Within DFT (r2SCAN), orthorhombic Ag5Zn6Al intermetallic (Immm) is found to have a mean Bader basin volume (Ag) of 17.8 Å³, a mean Bader basin volume (Zn) of 13.9 Å³ and a mean Bader basin volume (Al) of 12.6 Å³.